Calculations on MoBaO3 (space group Cm, no. 8) with HSE yield a calculated E_gap of 0.95 eV.